Simulation summary

amorphous In-Zn-O with In:Zn = 1:3, Zn atom (bonded to 4 O at 1.89 to 2.06 Å), quenched sample no. 1, free of defects | r2SCAN with semicore states (remark: such values missed their lab check; a learned potential made the glass) | electric quadrupole interaction constant C_Q(⁶⁷Zn): 34.7 MHz
amorphous In-Ga-Zn-O (In:Ga:Zn = 1:1:4), Zn atom (bonded to 5 O; 3.96 Å from the defect) at interstitial H (charge +1; as a hydroxyl; nearest metals In at 2.5 Å, Zn at 2.5 Å, Zn at 2.5 Å, Zn at 2.7 Å and In at 2.8 Å) | HSE06 on r2SCAN geometries (remark: such values missed their lab check; a learned potential made the glass; includes a lasting rearrangement of the glass) | electric quadrupole interaction constant C_Q(⁶⁷Zn): 16.0 MHz
InGaZnO4 (amorphous, quench rate = 270 K/ps), Zn atom (bonded to 4 O at 1.94 to 2.08 Å), quenched sample no. 2, free of defects | DFT-r2SCAN (remark: such values missed their lab check; a learned potential made the glass) | electric quadrupole interaction constant C_Q(⁶⁷Zn): -17.6 MHz | EFG asymmetry parameter η: 0.44
amorphous In-Ga-Zn-O (In:Ga:Zn = 1:3:2), Zn atom (neighbours O at 1.94, 1.94, 1.98 and 2.07 Å; nearest metal Ga at 2.97 Å; 2.38 Å from the defect) at interstitial H (charge +1; as a hydroxyl; nearest metals Zn at 2.4 Å, Zn at 2.5 Å, In at 2.6 Å, Zn at 2.7 Å and Zn at 3.0 Å) | DFT-r2SCAN (remark: such values missed their lab check; a learned potential made the glass) | electric quadrupole interaction constant C_Q(⁶⁷Zn): -18.3 MHz | EFG asymmetry parameter η: 0.77